crystal & case & method & remark & enthalpy change of the reaction at 298 K [kJ/mol] \\
\hline
ligand exchange V(N(CH3)2)4 + SiH2Cl2 → V(N(CH3)2)3Cl + SiH2ClN(CH3)2 in the gas phase & - & r2SCAN-D4//ωB97X-D3(BJ) & not checked against measurements & -58.5 \\
gas-phase protolysis Ni(acac)2 + (CH3)3CNH2 → Ni((CH3)3CNH)(acac) + Hacac & Hacac: acetylacetone (enol), acac: acetylacetonate & r2SCAN-D4//ωB97X-D3(BJ) & the same calculation in ωB97M-V missed its lab check on transition metals' reaction enthalpies; a ground state's spin is unsure & 102.3 \\